First-principles data

With r²SCAN with independent particles and HSE06's gap, at long wavelengths, we obtain for Hg2CdTe3 (Imm2) an independent-particle birefringence Δn in the long-wavelength limit of 0.028 and a static refractive index in the independent-particle approximation of 3.23.
With r²SCAN+rVV10, we obtain for Be4Te3Se (P-43m) (temperature: 300) a highest principal lattice thermal conductivity (LTC) at 300 K from an r2SCAN phonon BTE calculation of 43.63 W/m-K, a mean κ_lat at 300 K with no phonon–isotope scattering (r2SCAN phonon BTE) of 60.61 W/m-K, a fractional four-phonon contribution to the inverse lifetime of heat-carrying phonons at 300 K from Boltzmann transport theory at the r2SCAN level of 6.0 %, a MFP below which phonons contribute 50% of κ_lat at 300 K (r²SCAN, BTE) of 142.2 nm, a r2SCAN phonon thermal conductivity in the a direction at 300 K from Boltzmann transport theory of 43.63 W/m-K and a κ_ph(300 K) parallel to b from the Peierls–Boltzmann equation at the r²SCAN level of 43.63 W/m-K.
Calculations on Ag2GeTe2S (Cmc21) with r²SCAN+rVV10 yield an effective mass of electrons of 0.12 mₑ.
Calculations on Mg2Ga (P-62c) with phonons alone in PBEsol, at 300 K yield an electron mean free path λ (300 K) of 6.8 nm.
Calculations on Bi2Cu5B4O14 (P-1) with r²SCAN+U (remark: without scattering by spins) yield a r2SCAN+U phonon thermal conductivity in the a direction at 300 K from Boltzmann transport theory of 1.58 W/m-K, a lattice contribution to the thermal conductivity along b at 300 K (Peierls–Boltzmann equation, r2SCAN with a Hubbard U correction) of 1.92 W/m-K, a lattice thermal conductivity along the c axis at 300 K (BTE, r2SCAN+U) of 1.87 W/m-K, a lattice thermal conductivity along the most conductive direction at 300 K (BTE, r2SCAN+U) of 2.44 W/m-K and an orientation-averaged κ_ph at 300 K with all elements monoisotopic (Boltzmann transport, r2SCAN with a Hubbard U correction) of 1.83 W/m-K.
With r²SCAN+U, we obtain for SrMnO2I (Cmcm) an average volume per atom of 21.6 Å^3/atom.
Calculations on Ti2VO4 (Fdd2) with r²SCAN+U yield a MFP above which phonons contribute half of κ_L at 300 K from the Boltzmann transport equation with r²SCAN+U of 40.3 nm, a relative weight of four-phonon processes in the scattering of heat-conducting phonons at 300 K (r2SCAN+U Boltzmann transport) of 3.0 % and a fraction of bulk lattice thermal conductivity retained at a grain size of 50 nm (300 K, r2SCAN+U) of 53.7 %.
With r²SCAN+rVV10, we obtain for In4PS3 (I4/mmm) an average volume per atom of 21.4 Å^3/atom.
Calculations on the (211) surface of CsCl-type YbPd with r²SCAN yield an E_surf of 1.07 J/m2.
With Boltzmann equation in r²SCAN+rVV10, with In's mass set to 209, we obtain for InGeSe3 (P-31m) (temperature: 300, mass of: In, mass: 209.0) an average lattice thermal conductivity at 300 K (BTE, r2SCAN) with the atomic mass of one element changed of 2.54 W/m-K, a maximum directional κ_L at 300 K from the r2SCAN phonon Boltzmann transport equation with one element's mass modified of 3.20 W/m-K, a lattice thermal conductivity along the least conductive direction at 300 K (BTE, r2SCAN, one element's atomic mass modified) of 1.22 W/m-K, a κ_L,max/κ_L,min at 300 K (r²SCAN, BTE, mass of one element modified) of 2.62, a mean phonon thermal conductivity of the isotopically pure crystal at 300 K from the Boltzmann transport equation in r2SCAN, with the mass of one element altered of 2.56 W/m-K and a mean relative phonon linewidth at 300 K (BTE, r2SCAN, one element's mass changed) of 2.08 %.
With r²SCAN, we obtain for cubic SrSnO3 (Pm-3m) an enthalpy of formation of -2.45 eV atom⁻¹.
With r²SCAN, we obtain for SnV2O6 (P42/mnm) a crystallographic density D_x of 5.55 g/cm³, an energy relative to the most stable decomposition products of 36 meV per atom and an E_coh of 5.64 eV atom⁻¹.